Simulation summary

Fe2BaP2O8 (space group R-3, #148), As dopant on a P site, 1 in 8 / r²SCAN / cell spin magnetic moment 32 Bohr magnetons / highest spin magnetic moment among all atomic sites 3.628 Bohr magnetons
GeBrAt (space group P3m1, #156), neutral At vacancy, 27-atom cell / LDA (remark: doubtful) / cell spin magnetic moment 0.002 Bohr magnetons / highest spin magnetic moment among all atomic sites 0.000 Bohr magnetons
strontium metasilicate (SrSiO3) (space group Pm-3m, #221), Ir dopant on a Sr site, 1 in 8 / rev-vdW-DF2 / cell spin magnetic moment 3.002 Bohr magnetons / highest spin magnetic moment among all atomic sites 2.358 Bohr magnetons
Hg2ZnSe3 (space group P3m1), neutral Hg vacancy (site 1 of 2), 24-atom cell / GGA-PBEsol (remark: doubtful: the moment doesn't fit the electron count, so bands are partly filled on this k-mesh) / cell spin magnetic moment 0.733 Bohr magnetons / highest spin magnetic moment among all atomic sites 0.087 Bohr magnetons
In2Ga5P7 (space group Cm), Hf substituting for In (site 2 of 2), 1 in 4 / WC (remark: doubtful) / cell spin magnetic moment 0.374 Bohr magnetons / highest spin magnetic moment among all atomic sites 0.184 Bohr magnetons
M'-YTaO4 (space group P2/c), Ir substituting for Ta, 1 in 4 / GGA-PBEsol / cell spin magnetic moment 2 Bohr magnetons / highest spin magnetic moment among all atomic sites 0.848 Bohr magnetons
Zn3Mg5O8 (space group I4/mmm, #139), Cu dopant on a Mg site (site 2 of 2), 1 in 10 / GGA-PBEsol / cell spin magnetic moment 1 Bohr magnetons / highest spin magnetic moment among all atomic sites 0.570 Bohr magnetons
perovskite zinc metagermanate (space group Pnma, #62), Ag dopant on a Ge site, 1 in 8 / r²SCAN / cell spin magnetic moment 1 Bohr magnetons / highest spin magnetic moment among all atomic sites 0.325 Bohr magnetons